We ran BSE on r2SCAN on oxygen difluoride (Aea2, No. 41) and found that its oxygen K-edge XANES linear dichroic signal is 18.19 Mb and its Bethe-Salpeter exciton binding energy E_b of the first O 1s absorption peak is 8.6 eV.

We ran r2SCAN on TaNbO3F3 (Cc) and found that its formation energy per atom is -3.19 eV/atom.

When Ca4Ti3O10 (Pbca) is calculated with r2SCAN (remark: without LO-TO splitting), the ω_max(Γ) is 808 1/cm.

When c-boron nitride (temperature: 300, grain: 20) is calculated with r2SCAN, the c-axis lattice thermal conductivity at 300 K from the Boltzmann transport equation with r2SCAN is 849.81 W/mK. Measurements on it find a thermal conductivity of 6 W/(cm K) (cubic, polycrystal).

We ran r2SCAN+rVV10 on WAs2Te2 (R3m, No. 160) and found that its mean atomic volume is 25.6 Å^3/atom.

When the (01-12) surface of TiVO3 (R3c) is calculated with r2SCAN+U (remark: may be polar), the γ_surf is 1.45 J m-2.

We ran HSE06 with independent particles, at long wavelengths on PbGd2S4 (I-42d) (wavelength: 193) and found that its n(0) (HSE06, IPA) is 2.83 and its static-limit birefringence Δn(0) at the HSE06 independent-particle level is 0.055.

We ran HSE06+D3 on AuAlGeTe4 (I-4, No. 82) and found that its formation energy per atom is -0.19 eV/atom.

When a (112) slab of zinc gallium oxide (P4122, No. 91) is calculated with r2SCAN, the γ_surf is 1.51 J m-2.

We ran r2SCAN+rVV10 on LuNbO3 (Amm2) and found that its formation energy per atom is -3.35 eV/atom.

When Ga2V3O8 (C2/c, No. 15) is calculated with r2SCAN+U, the formation energy per atom is -2.36 eV/atom.

We ran r2SCAN on GaAl6Sb7 (R3, No. 146) and found that its rigidity modulus is 33 GPa and its Young's modulus E is 82 GPa.

When NaPb2Mg2V3O12 (I41/acd, No. 142) is calculated with r2SCAN+U, the theoretical density is 5.35 g/cm3 and the ΔE vs. competing phases is -10 meV atom⁻¹.

We ran r2SCAN on AlHfTe3 (R-3, No. 148) and found that its lowest Γ-point optical vibrational wavenumber is 51 1/cm and its maximum zone-center phonon frequency without the nonanalytic correction is 412 1/cm.

We ran vdW-DF3-opt2 on Ti2Nb2C3Br2 (P-3m1) and found that its mean atomic volume is 14.2 Å^3/atom.

We ran r2SCAN+D4 on Sb5Te4 (P-3m1, No. 164) and found that its second-largest principal plasma energy ħω_p as a fraction of the largest is 1, its solar absorptance of a flat surface is 24 % and its avg. imaginary dielectric constant from band-to-band transitions (800–2500 nm) is 60.3.

When SrMg2InGaN4 (P42/m, No. 84) is calculated with r2SCAN, the formation energy per atom is -0.69 eV/atom.

When Ba3Sn2O5S2 (I4/mmm) is calculated with r2SCAN, the electronic dielectric permittivity ε_el (r2SCAN meta-GGA) is 4.92.

We ran r2SCAN on a (111) slab of CoNiSi4 (I41/amd, No. 141) (NSP calculation) and found that its work function Φ is 5.02 eV.

When LiN3 (C2/m) is calculated with r2SCAN, the mean atomic volume is 10.7 Å^3/atom.

When Cd2Ge2AsP3 (C2, No. 5) is calculated with r2SCAN, the theoretical density is 4.83 g/cm3, the ΔE vs. competing phases is 2 meV atom⁻¹ and the atomisation energy per atom is 3.03 eV/atom.

We ran r2SCAN on fluorite-type copper dialuminide and found that its ρ(300 K) for 8 nm × 8 nm wire from r2SCAN is 12.6 μΩ cm.

We ran the Boltzmann equation for a metal (r2SCAN, scaled by Ziman's formula, with PBEsol's spin-orbit correction) on TaVWRe (F-43m, No. 216) (spin-orbit: if heavy) and found that its Ziman resistivity ρ_e-ph at T = 77 K (r²SCAN plus SOC correction, if any) is 0.70 μΩ cm.

We ran r2SCAN+U on FePt2SbO8 (P2, No. 3) and found that its rigidity modulus is 99 GPa and its Young's modulus E is 258 GPa.